Computed values

Crystal & Symmetry & Theory & Real part of the dielectric function at 633 nm & Absorptive part ε2 of the complex permittivity for 633 nm light \\
\hline
Sc4GeSe3 & Cmmm & r²SCAN & 6.1 & 8.1 \\
Zr10Sn3Bi3 & P-62m, no. 189 & r²SCAN & 2.7 & 19 \\
Sc3AuGa5 & P-62m, no. 189 & r²SCAN & 11 & 31 \\
Ru2GeSi & P4/mmm, no. 123 & r²SCAN & 5.7 & 15 \\
Ta2Ru5CuB2 & P4/mbm & r²SCAN & 12 & 26 \\
TmNi4In & F-43m, no. 216 & r²SCAN & -6.8 & 12 \\
Ca2PtGe3 & Cm & r²SCAN & 7.8 & 21 \\
Y2ScRh4Ge3 & P-4m2, no. 115 & r²SCAN & 5.8 & 17 \\
Ba2Ag4Bi3Sb & P-4m2, no. 115 & r2SCAN+rVV10 & 7.1 & 15 \\
Ca2Pd4GeP3 & P-4m2 & r²SCAN & -8.5 & 11 \\
Y2NiRhAl & Imm2, no. 44 & r²SCAN & -3.3 & 16 \\
Pt4AuIn & P21/m, no. 11 & r²SCAN & -11 & 21 \\
Y4SnPS2 & P2/m & r²SCAN & 4.5 & 7.9 \\
Zr2VAl & P4/mmm, no. 123 & r²SCAN & 10 & 25 \\
La3Rh7Au2 & R-3m & r²SCAN & -7.7 & 23 \\
Sr2Ni5Ga4 & Fmmm, no. 69 & r²SCAN & -6.4 & 12 \\